Computed values

RbK2Cu2Cl7 (I4/mmm) | r2SCAN+U+rVV10 | net magnetization: 0.00 Bohr magnetons per atom
C36H34O2 (P-1) | r2SCAN+rVV10 | C 2p electron count per atom (filled states): 2.8 | DOS-weighted average of E − E_VBM over occupied C 2p states: -5.36 eV | H 1s electron count per atom (filled states): 0.7 | DOS-weighted average of E − E_VBM over occupied H 1s states: -6.10 eV | O 2p electron count per atom (filled states): 4.2 | DOS-weighted average of E − E_VBM over occupied O 2p states: -5.26 eV
Ba2LaInTe5 (Cmc21) | r2SCAN+rVV10 | Ba 5p electron count per atom (filled states): 6.0 | DOS-weighted average of E − E_VBM over occupied Ba 5p states: -12.87 eV | La 5d electron count per atom (filled states): 1.9 | La 4f electron count per atom (filled states): 0.2 | DOS-weighted average of E − E_VBM over occupied La 4f states: -0.89 eV | In 5s electron count per atom (filled states): 1.1
CaNi2Ir3 (P6/mmm) | DFT-r2SCAN | Fermi-level DOS projected onto Ca 3d orbitals (per eV per Ca atom): 0.11 | Fermi-level DOS projected onto Ni 3d orbitals (per eV per Ni atom): 0.80 | Fermi-level DOS projected onto Ir 5d orbitals (per eV per Ir atom): 1.06
TiGeSe6 (C2/m) | r2SCAN+rVV10 | Ti 3d electron count per atom (filled states): 2.8 | DOS-weighted average of E − E_VBM over occupied Ti 3d states: -2.34 eV | Ge 4s electron count per atom (filled states): 1.6 | DOS-weighted average of E − E_VBM over occupied Ge 4s states: -8.02 eV | Ge 4p electron count per atom (filled states): 2.2 | Se 4p electron count per atom (filled states): 4.2
CuMg2GaS4 (I-42m) | DFT-r2SCAN | first-neighbor distance r(Ga–S): 2.30 Å | first-neighbor distance r(Cu–S): 2.34 Å | first-neighbor distance r(Mg–S): 2.43 Å
Cr2RhC (R3m) | DFT-r2SCAN | maximum integrated spin magnetization within an atomic sphere: 1.67 μB
Na2HgSnCl6 (R3) | r2SCAN+rVV10 | first-neighbor distance r(Hg–Cl): 2.62 Å | first-neighbor distance r(Na–Cl): 2.73 Å | first-neighbor distance r(Sn–Cl): 2.75 Å
MnH2Se2O8 (P21/c) | r2SCAN+U | mean net atomic charge of Mn from Bader analysis: 1.66 e | mean net atomic charge of H from Bader analysis: 0.66 e | mean net atomic charge of Se from Bader analysis: 2.99 e | mean net atomic charge of O from Bader analysis: -1.12 e
SrCo2Al9 (P6/mmm) | DFT-r2SCAN | first-neighbor distance r(Co–Al): 2.27 Å | first-neighbor distance r(Sr–Al): 3.52 Å
SrSbS3 (C2/m) | r2SCAN+rVV10 shifted to the HSE06 gap | refractive index in the long-wavelength limit: 3.49 | optical dielectric constant: 12.2 | index of refraction at 589 nm: 2.94 | optical birefringence (λ → ∞): 1.760 | refractive-index anisotropy at 589 nm: 0.677 | direct absorption edge (α = 1 μm⁻¹): 1.03 eV
Fr2CeAgCl6 (Fm-3m) | r2SCAN+U | first-neighbor distance r(Ag–Cl): 2.74 Å | first-neighbor distance r(Ce–Cl): 2.75 Å | first-neighbor distance r(Fr–Cl): 3.88 Å
CuNb4Te2Se6 (C2/m) | r2SCAN+rVV10 | computed electronic band gap: 0.00 eV
Ag4Au3Sn (Immm) | DFT-r2SCAN | formation energy from the elements: -0.01 eV per atom
Nb4Cr2Ge3C3 (C2/c) | DFT-r2SCAN | mean atomic volume: 13.4 Å3/atom
CrRhIr2 (Ama2) | DFT-r2SCAN | electric field gradient Vzz at Cr: 0.81 ×10²¹ V/m² | quadrupole asymmetry parameter for chromium: 0.34 | Cr quadrupolar coupling constant CQ (absolute value): 2.93 MHz | highest ν_NQR(Cr): 1.49 MHz | electric field gradient Vzz at Rh: -1.06 ×10²¹ V/m² | quadrupole asymmetry parameter for rhodium: 0.89
C8H17BrN2 (P21) | r2SCAN+rVV10 | formation energy from the elements: -0.15 eV per atom
Ba2Ag3ZnSb4 (P-4m2) | r2SCAN+rVV10 | Ba 5p electron count per atom (filled states): 6.0 | barium 5p band centre (filled states only, Fermi level at zero): -14.12 eV | Ag 4d electron count per atom (filled states): 9.8 | silver 4d band centre (filled states only, Fermi level at zero): -5.22 eV | Zn 3d electron count per atom (filled states): 10 | zinc 3d band centre (filled states only, Fermi level at zero): -7.82 eV
LaScS2 (R-3m) | DFT-r2SCAN | plasma frequency ωp: 5.16 eV | vF,rms: 7.00 ×10⁵ m/s | interconnect figure of merit ρλ: 13.6 ×10⁻¹⁶ Ω m² | minimum plasma frequency: 5.03 eV | Drude plasma energy (maximum over directions): 5.42 eV | ρλ product along the best axis: 12.4 ×10⁻¹⁶ Ω m²
CsPbVS4 (P21/m) | r2SCAN+rVV10 | b-axis hole mass mh,b: 1.3 mₑ | mh at 7° to the (100) plane normal: 2.2 mₑ | mh* (7° from c): 3.5 mₑ
CoNi3 (I4/mmm) | DFT-r2SCAN | C11: 283 GPa | C12: 188 GPa | C13: 184 GPa | C33: 304 GPa | C44: 146 GPa | C66: 163 GPa
CoRhSb2 (P-3m1) | DFT-r2SCAN | maximum integrated spin magnetization within an atomic sphere: 0.60 μB
C24H30N8NiO12 (P-1) | r2SCAN+rVV10 | formation energy from the elements: -0.24 eV per atom
Na2SbBr5 (C2) | r2SCAN+rVV10 | E above hull: 50 meV per atom | cohesion energy: 2.74 eV per atom | ρ_calc: 3.78 g/cm^3 | formation energy E_f calculated with spin–orbit coupling (SOC): -1.175 eV per atom